Simulation summary

| compound | symmetry | method | result |
|---|---|---|---|
| InCs₂P | Amm2, #38 | r2SCAN+rVV10 shifted to the HSE06 gap | refractive index at 589 nm (along a) 3.31; refractive index at 589 nm (along b) 2.08; refractive index at 589 nm (along c) 2.78 |
| HgPdSm | P6̄2m, #189 | r2SCAN | states at the Fermi level per eV per atom of its element (Sm 5d) 1.17; states at the Fermi level per eV per atom of its element (Pd 4d) 0.15; states at the Fermi level per eV per atom of its element (Hg 5d) 0.021 |